DFT results

At the r2SCAN+rVV10 level, Li₄Ag₂In in P2/m shows a theoretical density of 5.12 g/cc, an energy relative to the most stable decomposition products of 33 meV atom⁻¹, an atomization energy per atom of 2.40 eV per atom and an electronic DOS g(E_F) of 0.27 per eV per atom.
According to r2SCAN, PbBiO2F in P-1 has a theoretical density of 8.73 g/cc.
According to PBE, Cs5GdS4 in Pmmn has a theoretical density of 3.43 g/cc, an energy relative to the most stable decomposition products of 17 meV atom⁻¹ and an atomization energy per atom of 3.29 eV per atom.
According to r2SCAN, Sb₂Te₂O₁₁ in C2/c has a theoretical density of 6.50 g/cc, an energy relative to the most stable decomposition products of 5 meV atom⁻¹ and an atomization energy per atom of 3.88 eV per atom.
According to r2SCAN+U, Pb₂VMoO₆ in P2₁/c has a theoretical density of 8.78 g/cc and an energy relative to the most stable decomposition products of 59 meV atom⁻¹.
At the r2SCAN+U level, BaNi₂F₆ in P4/mmm shows a theoretical density of 4.68 g/cc and an energy relative to the most stable decomposition products of 43 meV atom⁻¹.
According to PBE, HgWO4 in C2/c has a theoretical density of 8.52 g/cc, an energy relative to the most stable decomposition products of -2 meV atom⁻¹ and an atomization energy per atom of 5.06 eV per atom. Measurements on it find a density of 9.212 g/cm³ (monoclinic).
At the r2SCAN+rVV10 level, 1T-HfS2 in P-3m1 shows a theoretical density of 6.00 g/cc and an atomization energy per atom of 6.09 eV per atom. Measurements on it find a density of 6 g/cm³ (hexagonal).
At the LDA level, BaZrO₃ in R3̄c shows a theoretical density of 6.46 g/cc. Experiment gives BaZrO3 (Pm-3m) a density of 6.26 g/cm³ (pycnometry).
At the r2SCAN+U level, FeB2O4 in C2221 shows a theoretical density of 3.91 g/cc and an energy relative to the most stable decomposition products of 55 meV atom⁻¹.
At the r2SCAN+U level, Co₃MnO₄ in I4̄2m shows a theoretical density of 5.05 g/cc and an energy relative to the most stable decomposition products of 9 meV atom⁻¹.
According to PBE, Ho6WO12 in R-3 has a theoretical density of 8.80 g/cc and an energy relative to the most stable decomposition products of -12 meV atom⁻¹.
At the r2SCAN level, TlCrS₂ in R3m shows a theoretical density of 6.42 g/cc, an energy relative to the most stable decomposition products of 10 meV atom⁻¹ and an atomization energy per atom of 3.71 eV per atom.
According to r2SCAN, gamma-CuBr has a theoretical density of 5.27 g/cc, an energy relative to the most stable decomposition products of 48 meV atom⁻¹ and an atomization energy per atom of 2.94 eV per atom. In experiments on CuBr (F-43m), the density is 5.169 g/cm³ (zincblende, single crystal, 300 K, X-ray density) and the cohesive energy is 2.9 eV per atom.
According to r2SCAN, Lu2CuPS2 in C2 has a theoretical density of 6.94 g/cc, an energy relative to the most stable decomposition products of 44 meV atom⁻¹ and an atomization energy per atom of 5.31 eV per atom.
At the r2SCAN level, Cs2VMnH6 in Fm-3m shows a theoretical density of 4.29 g/cc, an energy relative to the most stable decomposition products of 151 meV atom⁻¹ and an atomization energy per atom of 2.42 eV per atom.
At the r2SCAN level, EuNi₂Sb₂ in I4/mmm shows a theoretical density of 8.30 g/cc, an energy relative to the most stable decomposition products of 24 meV atom⁻¹, an atomization energy per atom of 3.91 eV per atom and an electronic DOS g(E_F) of 0.56 per eV per atom.
At the r2SCAN level, MgCdC in F4̄3m shows a theoretical density of 5.60 g/cc, an atomization energy per atom of 2.88 eV per atom and an electronic DOS g(E_F) of 0.003 per eV per atom.
According to r2SCAN, BiThO₂F₃ in P2₁/m has a theoretical density of 7.82 g/cc, an energy relative to the most stable decomposition products of 49 meV atom⁻¹ and an atomization energy per atom of 5.63 eV per atom.
At the r2SCAN+rVV10 level, RbMn₂AsTe in I4mm shows a theoretical density of 4.88 g/cc, an energy relative to the most stable decomposition products of -21 meV atom⁻¹ and an atomization energy per atom of 3.43 eV per atom.
According to r2SCAN, NaBaTa₂O₆ in Fm3̄m has a theoretical density of 7.89 g/cc, an energy relative to the most stable decomposition products of 12 meV atom⁻¹, an atomization energy per atom of 6.64 eV per atom and an electronic DOS g(E_F) of 0.17 per eV per atom.
According to r2SCAN, TlV₂S₄ in Imm2 has a theoretical density of 4.91 g/cc, an energy relative to the most stable decomposition products of 30 meV atom⁻¹ and an atomization energy per atom of 4.31 eV per atom.
At the r2SCAN+rVV10 level, Mg3Bi2 in Pn-3m (no spin) shows a theoretical density of 5.33 g/cc and an atomization energy per atom of 2.29 eV per atom. As measured, Mg3Bi2 (hexagonal, P-3m1) has a density of 5.94 g/cm³.
According to r2SCAN+rVV10, SrYNI₂ in C2/m has a theoretical density of 4.87 g/cc, an energy relative to the most stable decomposition products of 303 meV atom⁻¹ and an atomization energy per atom of 4.48 eV per atom.